Compound & Symmetry & System & experiment & Method & Remark & ΔE$_f$ [eV per atom] \\
\hline
ZrSeTe & - & sheet & - & PET-MAD-S 1.6 (machine-learned potential) & doubtful: it includes the strain energy of another functional's geometry & -1.30 \\
rhombohedral silver tantalate & R$\bar{3}$c & - & - & AM05 & doubtful: it includes the strain energy of another functional's geometry & -2.02 \\
trigonal HfSnS$_3$Se & P3m1 & - & - & rev-vdW-DF2 & doubtful: it includes the strain energy of another functional's geometry & -0.99 \\
orthorhombic TiHfS$_4$ & Cmmm & - & - & GGA-PBE & doubtful: it includes the strain energy of another functional's geometry & -1.29 \\
rhombohedral Ni$_3$SeS & R3 & 1/1 superlattice & - & GGA-PBE & doubtful: it includes the strain energy of another functional's geometry & -0.28 \\
orthorhombic Li$_2$AgAuPd$_2$O$_4$ & Pmm2 & 2/2 superlattice & - & SevenNet-0 (machine-learned potential) & - & -0.67 \\
Ta2W2Se7S & Pm & 2 + 2 superlattice & - & DFT-LDA & doubtful: it includes the strain energy of another functional's geometry & -0.72 \\
tetragonal CsSc$_2$CAs & P4mm & - & - & PET-OMAD-S (machine-learned potential) & - & -0.45 \\
orthorhombic NaAgAu$_2$O$_2$ & Cmme & 2/2 superlattice & - & AM05 & - & -0.32 \\
monoclinic Be$_4$IBr$_6$Cl & Pm & 1/1 superlattice & - & DFT-LDA & doubtful: it includes the strain energy of another functional's geometry & -1.28 \\
wurtzite indium(III) antimonide & P6$_3$mc & - & InSb (F-43m): formation enthalpy -30.5 kJ/mol (298.15 K) & PBEsol+D3(BJ) & doubtful: it includes the strain energy of another functional's geometry & 0.01 \\
BiSbSeTe$_2$ & - & two-dimensional (2D) nanosheet & - & r2SCAN+D3(BJ) & - & -0.21 \\